Computed values

formula; symmetry; system; functional; energy relative to the unstrained cell [meV/atom]; mean in-plane stress, positive in tension [GPa]
VZr3C4; Pm-3m; +1% (110) biaxial strain; PET-OMat-S (machine-learned potential); 3.523; 4.607